Crystal & Space group & Method & Result \\
\hline
RbCa(N$_3$)$_2$Br & Cmmm, No. 65 & r²SCAN & maximum zone-center phonon frequency without the nonanalytic correction 2171 cm-1; position of the strongest Raman peak between 120 and 400 cm⁻¹ 163 cm-1; differential Raman cross-section per unit volume of the most intense peak between 120 and 400 cm⁻¹ 323.6 10⁻⁹ per cm and steradian; total Raman efficiency S$_{tot}$ in the 120–400 cm⁻¹ window without LO lines 332.4 10⁻⁹ per cm and steradian; peak area of the strongest Raman mode in the 120–400 cm⁻¹ region normalized to the area of the entire spectrum 41 % \\
BaHI & P4/nmm & r²SCAN+rVV10 & maximum zone-center phonon frequency without the nonanalytic correction 823 cm-1; position of the strongest IR band 695 cm-1; IR intensity ratio I$_{max}$/ΣI 69 %; integrated molar absorption coefficient of the strongest IR line 2731 km/mol per formula unit; total integrated infrared absorption intensity per unit volume 46.43 km/mol per Å³ \\
LiGeBr3 & R3c & r²SCAN & maximum zone-center phonon frequency without the nonanalytic correction 274 cm-1; position of the strongest Raman peak between 120 and 400 cm⁻¹ 141 cm-1; differential Raman cross-section per unit volume of the most intense peak between 120 and 400 cm⁻¹ 813.5 10⁻⁹ per cm and steradian; total Raman efficiency S$_{tot}$ in the 120–400 cm⁻¹ window without LO lines 2504.3 10⁻⁹ per cm and steradian; peak area of the strongest Raman mode in the 120–400 cm⁻¹ region normalized to the area of the entire spectrum 23 % \\
KNa(NO$_2$)$_2$ & Fddd, No. 70 & r²SCAN & maximum zone-center phonon frequency without the nonanalytic correction 1363 cm-1; position of the strongest IR band 1256 cm-1; IR intensity ratio I$_{max}$/ΣI 75 %; integrated molar absorption coefficient of the strongest IR line 1818 km/mol per formula unit; total integrated infrared absorption intensity per unit volume 19.63 km/mol per Å³ \\
CsRbMoO$_4$ & P3m1, No. 156 & r²SCAN & maximum zone-center phonon frequency without the nonanalytic correction 918 cm-1 \\
TiAl$_2$Si & I4/mmm, No. 139 & r²SCAN & maximum zone-center phonon frequency without the nonanalytic correction 396 cm-1; lowest optic-mode frequency ω$_{opt}$,min 198 cm-1; root-mean-square vibrational frequency 267 cm-1 \\
YPd$_2$Al$_3$ & P6/mmm, No. 191 & r²SCAN & maximum zone-center phonon frequency without the nonanalytic correction 459 cm-1; lowest optic-mode frequency ω$_{opt}$,min 131 cm-1; in-phase vibration frequency of Y and its periodic replicas 136 cm-1 \\
CsSrBrCl$_2$ & I4/mcm, No. 140 & r²SCAN+rVV10 & maximum zone-center phonon frequency without the nonanalytic correction 238 cm-1; strongest Raman mode frequency 89 cm-1; absolute Raman efficiency of the dominant line at wavenumbers greater than 50 cm⁻¹ 12.1 10⁻⁹ per cm and steradian; combined scattering efficiency of all Raman peaks above 50 cm⁻¹ (longitudinal optical phonons omitted) 35.1 10⁻⁹ per cm and steradian; area fraction of the most intense Raman band among all bands above 50 cm⁻¹ (excluding longitudinal modes) 35 % \\